Relaxed structures from a DFT study of Cr on Ga's site at the As core of the Lomer edge dislocation in GaAs (F-43m)

They can include metastable forms and reference structures, such as a clean host or a free molecule. Learned potentials proposed many of the starting structures, and made any amorphous part.

The defect in the dipole's cell (As280CrGa279, charge -1, net moment 4 μB), relaxed in r2SCAN:
560
Lattice="19.9079 -20.1493 -2.0116 19.9108 20.1493 1.9971 0 0 16.0337" pbc="T T T"
Ga 27.81 -0.658 -0.054
Ga 19.938 -18.002 -0.007
As 22.036 -16.567 -0.008
As 18.058 -16.513 -0.007
Ga 20.435 -12.251 -0.007
Ga 24.429 -12.286 -0.009
Ga 16.539 -12.142 -0.006
Ga 12.621 -11.982 -0.005
As 26.509 -10.888 -0.009
As 18.527 -10.755 -0.006
As 22.451 -10.815 -0.008
As 10.603 -10.681 -0.004
As 14.63 -10.681 -0.005
Ga 8.634 -6.673 -0.003
Ga 12.599 -6.675 -0.005
Ga 16.502 -6.562 -0.005
Ga 20.376 -6.473 -0.007
Ga 24.386 -6.469 -0.01
Ga 28.472 -6.383 -0.012
Ga 32.577 -6.381 -0.011
As 10.617 -5.36 -0.004
As 6.729 -5.221 -0.003
As 14.506 -5.224 -0.004
As 18.362 -5.036 -0.006
As 22.327 -5.027 -0.007
As 26.366 -4.98 -0.01
As 34.688 -4.973 -0.012
As 30.528 -4.862 -0.011
Ga 9.406 -1.234 -0.004
Ga 11.842 -1.235 -0.003
Ga 5.554 -0.82 -0.001
Ga 15.699 -0.818 -0.005
Ga 1.537 -0.741 0
Ga 19.736 -0.725 0.001
Ga 23.811 -0.676 -0.013
Ga 37.316 -0.696 -0.013
Ga 33.218 -0.617 -0.01
As 19.55 -19.404 1.997
Ga 18.282 -15.097 1.996
Ga 22.252 -15.142 1.996
As 20.322 -13.675 1.996
As 24.342 -13.74 1.995
As 16.465 -13.521 1.998
Ga 18.53 -9.36 1.998
Ga 22.456 -9.367 1.995
Ga 26.501 -9.396 1.994
Ga 10.61 -9.336 1.999
Ga 14.624 -9.334 1.998
As 8.605 -8.015 2.001
As 12.62 -8.019 1.999
As 16.577 -7.933 1.998
As 20.472 -7.9 1.996
As 24.466 -7.931 1.995
As 28.513 -7.881 1.994
Ga 10.621 -4.027 2
Ga 6.849 -3.86 2.001
Ga 14.395 -3.861 2
Ga 18.177 -3.619 1.997
Ga 22.156 -3.587 1.996
Ga 26.243 -3.518 1.994
Ga 34.819 -3.515 1.992
Ga 30.5 -3.362 1.993
As 8.797 -2.509 2
As 12.446 -2.512 2.001
As 5.122 -2.212 2.003
As 16.122 -2.214 1.998
As 20.069 -2.146 1.997
As 24.087 -2.116 1.995
As 36.987 -2.117 1.991
As 28.237 -2.02 1.994
As 32.816 -2.025 1.992
Ga 8.184 1.911 2.002
Ga 13.061 1.91 1.999
Ga 4.049 2.099 2.004
Ga 17.196 2.104 1.997
Cr 24.938 2.114 1.998
Ga 21.245 2.208 1.996
Ga 35.901 2.208 1.991
Ga 28.706 2.653 1.993
Ga 32.222 2.69 1.993
As 10.618 3.104 2.001
As 6.238 3.466 2.002
As 15 3.469 1.999
As 19.105 3.597 1.998
As 23.066 3.765 1.997
As 26.629 3.839 1.995
As 34.254 3.932 1.992
As 30.457 4.255 1.993
Ga 8.599 7.715 2.001
Ga 12.632 7.716 2
Ga 16.707 7.869 1.999
Ga 20.687 7.919 1.997
Ga 24.59 8.004 1.996
Ga 28.498 8.157 1.994
As 10.615 9.239 2.001
As 14.627 9.266 2
As 18.676 9.353 1.998
As 22.607 9.402 1.996
As 26.497 9.471 1.995
Ga 24.645 13.588 1.995
Ga 16.759 13.686 1.999
Ga 20.772 13.677 1.998
As 18.821 15.125 1.998
As 22.786 15.115 1.997
Ga 19.944 -18.003 4.001
As 22.04 -16.566 4
As 18.067 -16.512 4.001
Ga 20.436 -12.251 4
Ga 24.43 -12.286 3.999
Ga 16.539 -12.143 4.001
Ga 12.62 -11.985 3.999
As 26.51 -10.889 3.998
As 18.527 -10.755 4.001
As 22.451 -10.815 3.999
As 10.602 -10.683 4
As 14.63 -10.682 4.001
Ga 8.635 -6.673 4.005
Ga 12.599 -6.675 4.003
Ga 16.503 -6.562 4.002
Ga 20.376 -6.473 4
Ga 24.385 -6.469 3.999
Ga 28.473 -6.383 3.999
Ga 32.578 -6.381 3.997
As 10.617 -5.36 4.004
As 6.73 -5.221 4.005
As 14.506 -5.224 4.003
As 18.362 -5.036 4
As 22.328 -5.027 3.999
As 26.366 -4.98 3.999
As 34.688 -4.973 3.997
As 30.528 -4.862 3.998
Ga 9.406 -1.234 4.004
Ga 11.842 -1.235 4.005
Ga 5.555 -0.82 4.007
Ga 15.699 -0.819 4.002
Ga 1.537 -0.74 4.008
Ga 19.734 -0.726 3.994
Ga 23.808 -0.676 4.002
Ga 27.812 -0.658 4.041
Ga 37.316 -0.696 3.994
Ga 33.217 -0.617 3.994
As 7.753 0.53 4.006
As 13.494 0.529 4.003
As 3.676 0.695 4.008
As 17.576 0.697 3.999
As 21.631 0.761 3.986
As 25.734 0.806 4.004
As 35.421 0.817 3.995
As 29.27 1.319 3.996
As 31.755 1.346 3.995
Ga 10.617 4.631 4.005
Ga 6.4 4.909 4.006
Ga 14.832 4.911 4.003
Ga 18.883 5.018 4.002
Ga 22.799 5.099 3.999
Ga 26.641 5.263 3.966
Ga 34.359 5.304 3.995
Ga 30.501 5.568 3.989
As 8.58 6.21 4.005
As 12.65 6.211 4.004
As 16.79 6.417 4.004
As 20.78 6.522 4.018
As 24.652 6.637 4.006
As 28.481 6.812 3.99
As 32.516 6.828 3.992
Ga 10.616 10.744 4.005
Ga 14.639 10.755 4.005
Ga 18.681 10.792 4.005
Ga 22.609 10.792 4.001
Ga 26.513 10.816 3.998
As 16.672 12.227 4.004
As 24.563 12.22 4
As 12.63 12.27 4.005
As 20.669 12.255 4.002
Ga 22.982 16.527 4.001
Ga 19.008 16.556 4.002
As 21.092 18.003 4.001
As 19.551 -19.404 6.006
Ga 18.286 -15.096 6.005
Ga 22.254 -15.142 6.004
As 20.324 -13.674 6.005
As 24.344 -13.74 6.003
As 16.471 -13.52 6.007
Ga 18.53 -9.36 6.005
Ga 22.455 -9.369 6.003
Ga 26.501 -9.398 6.003
Ga 10.611 -9.338 6.005
Ga 14.624 -9.335 6.005
As 8.607 -8.014 6.01
As 12.62 -8.02 6.006
As 16.577 -7.934 6.006
As 20.472 -7.901 6.003
As 24.466 -7.934 6.002
As 28.513 -7.884 6.002
Ga 10.621 -4.027 6.008
Ga 6.849 -3.86 6.009
Ga 14.393 -3.862 6.008
Ga 18.175 -3.619 6.003
Ga 22.147 -3.592 6.002
Ga 26.237 -3.527 6.007
Ga 34.822 -3.516 6
Ga 30.524 -3.378 6.012
As 8.797 -2.509 6.008
As 12.446 -2.512 6.009
As 5.123 -2.212 6.011
As 16.12 -2.215 6.006
As 20.065 -2.142 6
As 24.077 -2.121 6.003
As 28.257 -2.055 6.025
As 36.988 -2.116 5.999
As 32.821 -2.024 6
Ga 8.186 1.911 6.01
Ga 13.062 1.909 6.007
Ga 4.052 2.099 6.012
Ga 17.198 2.101 6.003
Ga 21.222 2.152 5.996
Ga 25.156 2.156 5.99
Ga 35.915 2.206 5.998
Ga 28.782 2.673 5.988
Ga 32.25 2.68 5.997
As 10.62 3.104 6.009
As 6.239 3.466 6.01
As 15.002 3.467 6.006
As 19.113 3.587 6.002
As 23.094 3.641 5.983
As 26.759 3.925 5.998
As 34.274 3.932 6
As 30.515 4.273 5.998
Ga 8.6 7.715 6.01
Ga 12.634 7.716 6.009
Ga 16.709 7.868 6.009
Ga 20.687 7.924 6.02
Ga 24.596 8.011 6.003
Ga 28.496 8.155 5.992
As 10.616 9.238 6.009
As 14.629 9.265 6.009
As 18.676 9.355 6.015
As 22.608 9.403 6.008
As 26.502 9.476 6.005
Ga 24.646 13.588 6.003
Ga 16.759 13.686 6.009
Ga 20.772 13.677 6.007
As 18.821 15.125 6.007
As 22.787 15.115 6.005
Ga 19.945 -18.003 8.01
As 22.041 -16.566 8.009
As 18.068 -16.512 8.01
Ga 20.437 -12.251 8.009
Ga 24.43 -12.287 8.008
Ga 16.541 -12.142 8.011
Ga 12.626 -11.981 8.012
As 26.511 -10.89 8.006
As 18.529 -10.755 8.01
As 22.451 -10.816 8.007
As 10.611 -10.675 8.013
As 14.634 -10.679 8.012
Ga 8.637 -6.672 8.014
Ga 12.598 -6.679 8.012
Ga 16.501 -6.563 8.01
Ga 20.372 -6.476 8.008
Ga 24.381 -6.475 8.008
Ga 28.472 -6.388 8.008
Ga 32.583 -6.388 8.009
As 10.619 -5.359 8.013
As 6.731 -5.22 8.014
As 14.505 -5.226 8.012
As 18.36 -5.036 8.008
As 22.324 -5.031 8.006
As 26.361 -4.988 8.009
As 34.688 -4.972 8.005
As 30.533 -4.874 8.011
Ga 9.404 -1.235 8.013
Ga 11.84 -1.236 8.013
Ga 5.555 -0.82 8.015
Ga 15.692 -0.821 8.01
Ga 1.538 -0.74 8.016
Ga 19.711 -0.74 8.008
Ga 23.749 -0.702 8.009
Ga 37.318 -0.697 8.003
Ga 27.827 -0.633 8.012
Ga 33.222 -0.62 8.004
As 7.753 0.53 8.015
As 13.491 0.529 8.011
As 3.677 0.695 8.017
As 17.568 0.695 8.008
As 21.604 0.747 8.005
As 25.641 0.811 8.022
As 35.424 0.818 8.003
As 29.276 1.342 8.003
As 31.763 1.345 8.004
Ga 10.62 4.63 8.013
Ga 6.402 4.909 8.015
Ga 14.839 4.909 8.011
Ga 18.895 5.007 8.008
Ga 22.86 5.042 7.995
Ga 26.675 5.296 8.001
Ga 34.366 5.305 8.004
Ga 30.518 5.572 8.003
As 8.582 6.21 8.013
As 12.655 6.21 8.012
As 16.802 6.411 8.011
As 20.821 6.479 8.008
As 24.665 6.632 8.006
As 28.509 6.834 8.006
As 32.528 6.835 8.004
Ga 10.618 10.742 8.014
Ga 14.641 10.754 8.013
Ga 18.682 10.793 8.018
Ga 22.612 10.794 8.01
Ga 26.516 10.818 8.009
As 16.672 12.228 8.015
As 24.565 12.221 8.009
As 12.631 12.269 8.013
As 20.67 12.255 8.012
Ga 22.983 16.528 8.009
Ga 19.009 16.557 8.01
As 21.093 18.004 8.009
As 19.551 -19.404 10.014
Ga 18.286 -15.096 10.014
Ga 22.254 -15.143 10.013
As 20.324 -13.674 10.013
As 24.344 -13.74 10.012
As 16.471 -13.519 10.015
Ga 18.529 -9.36 10.015
Ga 22.453 -9.37 10.012
Ga 26.5 -9.401 10.011
Ga 10.61 -9.338 10.021
Ga 14.624 -9.334 10.017
As 8.607 -8.014 10.018
As 12.62 -8.02 10.019
As 16.577 -7.932 10.016
As 20.471 -7.901 10.013
As 24.464 -7.937 10.011
As 28.513 -7.887 10.01
Ga 10.62 -4.028 10.018
Ga 6.849 -3.86 10.018
Ga 14.392 -3.863 10.016
Ga 18.171 -3.623 10.014
Ga 22.139 -3.601 10.012
Ga 26.229 -3.528 10.011
Ga 34.823 -3.518 10.009
Ga 30.523 -3.374 10.01
As 8.796 -2.509 10.017
As 12.445 -2.512 10.018
As 5.123 -2.212 10.02
As 16.118 -2.215 10.015
As 20.06 -2.148 10.014
As 24.067 -2.127 10.012
As 36.988 -2.116 10.008
As 28.235 -2.036 10.011
As 32.822 -2.024 10.009
Ga 8.186 1.911 10.019
Ga 13.061 1.909 10.016
Ga 4.052 2.099 10.021
Ga 17.194 2.098 10.014
Ga 21.208 2.144 10.013
Ga 25.133 2.194 10.013
Ga 35.917 2.206 10.007
Ga 28.786 2.677 10.011
Ga 32.253 2.68 10.01
As 10.62 3.104 10.017
As 6.24 3.466 10.019
As 15.002 3.467 10.016
As 19.11 3.585 10.015
As 23.078 3.641 10.014
As 26.765 3.932 10.011
As 34.276 3.932 10.009
As 30.519 4.276 10.01
Ga 8.601 7.714 10.018
Ga 12.637 7.714 10.017
Ga 16.716 7.864 10.015
Ga 20.708 7.897 10.014
Ga 24.596 8.004 10.012
Ga 28.507 8.166 10.011
As 10.619 9.236 10.017
As 14.634 9.261 10.016
As 18.692 9.339 10.015
As 22.612 9.399 10.013
As 26.502 9.472 10.012
Ga 24.647 13.59 10.012
Ga 16.759 13.689 10.016
Ga 20.774 13.679 10.014
As 18.822 15.126 10.015
As 22.788 15.116 10.013
Ga 19.944 -18.003 12.019
As 22.04 -16.566 12.017
As 18.067 -16.512 12.018
Ga 20.435 -12.251 12.018
Ga 24.429 -12.287 12.016
Ga 16.539 -12.142 12.02
Ga 12.62 -11.984 12.025
As 26.51 -10.89 12.016
As 18.527 -10.755 12.019
As 22.45 -10.816 12.017
As 10.602 -10.683 12.026
As 14.63 -10.682 12.022
Ga 8.635 -6.673 12.023
Ga 12.599 -6.675 12.021
Ga 16.502 -6.561 12.021
Ga 20.373 -6.476 12.018
Ga 24.381 -6.475 12.015
Ga 28.473 -6.389 12.013
Ga 32.583 -6.389 12.01
As 10.617 -5.36 12.022
As 6.73 -5.221 12.023
As 14.506 -5.224 12.021
As 18.361 -5.035 12.021
As 22.324 -5.031 12.019
As 26.362 -4.988 12.012
As 34.69 -4.974 12.013
As 30.534 -4.874 12.009
Ga 9.404 -1.235 12.022
Ga 11.84 -1.236 12.022
Ga 5.555 -0.82 12.024
Ga 15.692 -0.821 12.019
Ga 1.538 -0.741 12.025
Ga 19.711 -0.74 12.02
Ga 23.748 -0.703 12.015
Ga 37.318 -0.697 12.012
Ga 27.828 -0.634 12.01
Ga 33.223 -0.62 12.014
As 7.752 0.53 12.023
As 13.491 0.529 12.02
As 3.677 0.695 12.025
As 17.568 0.695 12.019
As 21.604 0.747 12.021
As 25.64 0.81 12.003
As 35.424 0.818 12.012
As 29.276 1.343 12.018
As 31.763 1.345 12.015
Ga 10.62 4.63 12.022
Ga 6.402 4.908 12.023
Ga 14.839 4.909 12.021
Ga 18.895 5.007 12.021
Ga 22.86 5.042 12.033
Ga 26.676 5.297 12.022
Ga 34.366 5.305 12.014
Ga 30.518 5.572 12.018
As 8.582 6.209 12.022
As 12.655 6.209 12.021
As 16.802 6.411 12.02
As 20.821 6.479 12.02
As 24.665 6.632 12.018
As 28.51 6.834 12.017
As 32.528 6.835 12.015
Ga 10.619 10.739 12.021
Ga 14.644 10.75 12.019
Ga 18.683 10.792 12.013
Ga 22.613 10.794 12.015
Ga 26.517 10.818 12.015
As 16.673 12.226 12.017
As 24.566 12.221 12.015
As 12.635 12.262 12.021
As 20.671 12.255 12.016
Ga 22.983 16.528 12.018
Ga 19.009 16.557 12.019
As 21.093 18.004 12.018
As 19.55 -19.404 14.023
Ga 18.281 -15.096 14.023
Ga 22.252 -15.143 14.022
As 20.321 -13.675 14.022
As 24.342 -13.74 14.021
As 16.466 -13.52 14.024
Ga 18.529 -9.36 14.024
Ga 22.454 -9.369 14.021
Ga 26.5 -9.398 14.019
Ga 10.61 -9.336 14.027
Ga 14.624 -9.333 14.025
As 8.605 -8.015 14.027
As 12.62 -8.019 14.025
As 16.577 -7.933 14.024
As 20.471 -7.901 14.023
As 24.465 -7.934 14.021
As 28.513 -7.884 14.019
Ga 10.62 -4.027 14.026
Ga 6.849 -3.86 14.027
Ga 14.394 -3.861 14.026
Ga 18.176 -3.618 14.026
Ga 22.146 -3.593 14.023
Ga 26.238 -3.528 14.013
Ga 34.823 -3.517 14.018
Ga 30.525 -3.379 14.008
As 8.796 -2.509 14.026
As 12.445 -2.512 14.026
As 5.123 -2.212 14.028
As 16.12 -2.214 14.024
As 20.066 -2.142 14.028
As 24.077 -2.122 14.02
As 28.258 -2.056 13.997
As 36.988 -2.116 14.016
As 32.823 -2.025 14.018
Ga 8.186 1.911 14.028
Ga 13.062 1.91 14.025
Ga 4.052 2.099 14.029
Ga 17.198 2.101 14.025
Ga 21.221 2.152 14.031
Ga 25.156 2.155 14.036
Ga 35.915 2.206 14.017
Ga 28.782 2.673 14.034
Ga 32.251 2.68 14.022
As 10.62 3.104 14.026
As 6.239 3.466 14.028
As 15.002 3.467 14.025
As 19.113 3.587 14.027
As 23.094 3.64 14.044
As 26.759 3.924 14.024
As 34.274 3.932 14.018
As 30.516 4.273 14.022
Ga 8.6 7.714 14.027
Ga 12.634 7.715 14.025
Ga 16.71 7.867 14.022
Ga 20.687 7.923 14.008
Ga 24.596 8.012 14.021
Ga 28.496 8.155 14.03
As 10.617 9.236 14.026
As 14.629 9.263 14.024
As 18.676 9.354 14.016
As 22.608 9.403 14.018
As 26.502 9.476 14.019
Ga 24.646 13.588 14.02
Ga 16.761 13.685 14.023
Ga 20.773 13.677 14.022
As 18.822 15.125 14.022
As 22.787 15.115 14.021
As 7.752 0.53 16.032
As 13.494 0.529 16.029
As 3.676 0.695 16.033
As 17.577 0.697 16.029
As 21.633 0.761 16.04
As 25.733 0.808 16.024
As 35.421 0.817 16.02
As 29.272 1.317 16.025
As 31.756 1.345 16.024
Ga 10.617 4.631 16.03
Ga 6.4 4.909 16.032
Ga 14.832 4.911 16.028
Ga 18.882 5.018 16.027
Ga 22.8 5.098 16.028
Ga 34.359 5.305 16.023
Ga 30.501 5.568 16.031
As 8.58 6.21 16.031
As 12.65 6.211 16.03
As 16.79 6.417 16.028
As 20.78 6.521 16.01
As 24.651 6.638 16.018
As 28.481 6.811 16.032
As 32.516 6.828 16.026
Ga 10.617 10.742 16.03
Ga 14.64 10.754 16.029
Ga 18.681 10.792 16.025
Ga 22.609 10.792 16.025
Ga 26.513 10.817 16.026
As 16.672 12.227 16.027
As 24.563 12.22 16.024
As 12.63 12.269 16.03
As 20.669 12.255 16.026
Ga 22.982 16.527 16.026
Ga 19.009 16.556 16.027
As 21.093 18.003 16.026
Ga 26.64 5.263 16.056
